We ran DFT-PBEsol on Ir$_{3}$WTi$_{4}$ [Im$\bar{3}$m] and found that its volume is 14.7 Å³/atom. We ran HSE06+D3 on GaAsS3 [Cmc21, orthorhombic] and found that its calculated band gap is 1.31 eV. When MgZn2As2 [P-3m1] is calculated with optB86b-vdW, the net magnetic moment is 0.00 μB/atom. When Hf$_{4}$SiN$_{3}$ [P6$_{3}$/mmc] is calculated with DFT-PBEsol, the bulk modulus is 227 GPa. When Sc2SiI2 [R-3m] is calculated with r²SCAN with the gap of HSE06, with independent particles, the film's extinction coefficient k at 193 nm is 1.22 and the film's refractive index n at 193 nm is 1.63. We ran DFT-r2SCAN on BiHo$_{6}$O$_{12}$ [R$\bar{3}$] and found that its volume is 13.7 Å³/atom. We ran DFT-HSE06 on ZnSiP$_{2}$ [P$\bar{4}$m2] and found that its calculated band gap is 1.46 eV. Measurements on ZnSiP2 (chalcopyrite, I-42d) find a band gap of 2.15 eV (single crystal, 77 K, pseudodirect, lowest of three valence bands, polarized optical absorption). When ZnCdMg$_{2}$S$_{4}$ [I$\bar{4}$2m] is calculated with Boltzmann transport with scattering in proportion to the density of states (r²SCAN's bands fitted to HSE06's, with spin-orbit coupling), the Seebeck coefficient with 10²¹ holes per cm³ at 600 K, with scattering in proportion to the density of states is 108 μV/K. When the (011) surface of GdCuS2 [P21/c] is calculated with DFT-r2SCAN, the surface energy is 0.62 J/m2. When Ga$_{4}$Y$_{4}$O$_{11}$ [P1] is calculated with strained cells' levels (r²SCAN, without spin-orbit coupling), the electrons' deformation potential is 1.1 eV. When BiNd$_{3}$O$_{6}$ [Ia$\bar{3}$] is calculated with DFT-HSE06 (remark: 4f levels left out), the calculated least direct gap is 3.52 eV. When SnIn$_{2}$ZnSr [I4mm] is calculated with DFT-r2SCAN, the density is 6.26 g/cm³, the energy above competing phases is 10 meV/atom, the cohesive energy is 2.67 eV/atom and the states at Fermi level is 0.21 per eV per atom. When SnNbZr [I4/mmm] is calculated with DFT-r2SCAN, the shear modulus is 47 GPa and the Young's modulus is 125 GPa. We ran DFT-r2SCAN on NiTi$_{2}$Zr(132) [Cmcm] (without spin polarization) and found that its work function is 3.74 eV. We ran DFT-r2SCAN on Hf$_{2}$Tb$_{2}$O$_{5}$Se$_{2}$ [I4/mmm] and found that its electronic permittivity by r2SCAN is 5.25. When Li2TaNbO6 [R3] is calculated with DFT-HSE06, the calculated least direct gap is 5.22 eV, the calculated band gap with spin-orbit coupling is 5.10 eV, the density is 6.06 g/cm³ and the energy above competing phases is 2 meV/atom. When Zn4TeS3 [P-43m] is calculated with a calculation of effective masses (r²SCAN on HSE06's structure, without spin-orbit coupling), the holes' distance to the next band at their edge is 0.00 eV. We ran DFT-r2SCAN on Pt5Se4 [P21/c] and found that its net magnetic moment is 0.00 μB/atom. We ran a photodiode's simulation (drift-diffusion from r²SCAN+rVV10 and HSE06, with an input set by hand) on In$_{2}$Mg$_{2}$Se$_{5}$ [P$\bar{3}$m1] (wavelength: 670, thickness: 2000, diameter: 20, bias: 3, gap: HSE06, bands: semilocal, shift: 0.52) (remark: with an input set by hand) and found that its photodiode bandwidth is 0.82 GHz, its quantum efficiency at 670 nm is 25 %, its bandwidth-efficiency product is 0.21 GHz and its saturation current density is 144.3 A/cm². We ran TASK on AlSe [R3m] and found that its calculated excess of the least direct gap over the band gap in TASK is 1.32 eV. We ran DFT-r2SCAN on TiY$_{8}$N$_{6}$ [R$\bar{3}$] and found that its net magnetic moment is 0.00 μB/atom. We ran r²SCAN+rVV10 on TiBi$_{2}$O$_{5}$(310) [Cmc2$_{1}$] and found that its ionization energy is 7.00 eV. When Fe2AlO4 spinel [Fd-3m] is calculated with r²SCAN, with a whole hole, the cross-section at the first peak of the O K edge with a whole hole is 0.396 Mb, the first peak of the O K edge with a whole hole is 532.9 eV, the first inflection of the O K edge with a whole hole is 530.3 eV and the tallest peak of the O K edge with a whole hole is 540.4 eV. We ran DFT-HSE06 on marcasite RuP$_{2}$ and found that its lattice thermal conductivity along a at 300 K by the Boltzmann equation in HSE06 is 49.79 W/(m K), its lattice thermal conductivity along b at 300 K by the Boltzmann equation in HSE06 is 52.96 W/(m K), its lattice thermal conductivity along c at 300 K by the Boltzmann equation in HSE06 is 57.75 W/(m K), its free path beyond which half of the heat is carried at 300 K by the Boltzmann equation in HSE06 is 102.9 nm, its mean lattice thermal conductivity with one isotope of each element at 300 K by the Boltzmann equation in HSE06 is 59.05 W/(m K) and its share of the heat-carrying phonons' scattering that is by four-phonon collisions at 300 K by the Boltzmann equation in HSE06 is 1.6 %.